Computed values

- HfO₂(-111) (monoclinic, hydroxylated, terminal OH 2.3/nm², bridging OH 2.3/nm²), reaction SiMe3(NMe2) → SiMe3* + NMe2* (with further changes of bonds; SiMe3(NMe2) = (dimethylamino)trimethylsilane), 1.31 nm² supercell: optB88-vdW//r2SCAN+rVV10 (remark: not checked against measurements; other bonds change too) reaction energy before product desorption, relative to the separated reactants -2.50 eV
- TiN(111) covered by a complete O layer continuing the N sublattice, with H on one third of the O atoms, reaction O-H* + Si(nPr)(OMe)3 → O-Si(nPr)(OMe)2* + MeOH (Si(nPr)(OMe)3 = trimethoxy(propyl)silane), 0.93 nm² supercell: optB88-vdW//r2SCAN+rVV10 (remark: not checked against measurements) reaction energy before product desorption, relative to the separated reactants -1.58 eV, ΔE, separated reactants → separated products -0.91 eV, desorption energy of the gaseous by-product 0.67 eV
- Cu(111) (clean surface), reaction C6H13S* → C6H13* + S* at a full inhibitor layer of hexanethiol (bound by HexSH → C6H13S* + ½ H2; 6.1 per nm²), 1.48 nm² supercell: rev-vdW-DF2//r2SCAN+rVV10 (remark: r2SCAN+rVV10 missed its lab check on layers' densities and losses; the products may lie far above their lowest places) reaction energy ΔE, products in the adsorbed state 1.31 eV
- Si(100) 2×1 with both atoms of every dimer bearing one F, etch step (*Si)2(*SiF)SiF → the surface without it + SiF2(g) (SiF2 leaving, with its neighbour's F), 1.18 nm² surface cell: rev-vdW-DF2//r2SCAN+rVV10 (remark: r2SCAN+rVV10 missed its lab check on desorption; for the first to leave a perfect terrace; other bonds change too) ΔE_r for forming the separated products 4.13 eV